DFT results

crystal & space group & functional & remark & top optical phonon [cm-1] \\
\hline
ordered CsSnP$_{0.5}$Sb$_{0.5}$ & P3m1 & r²SCAN & without LO-TO splitting & 256 \\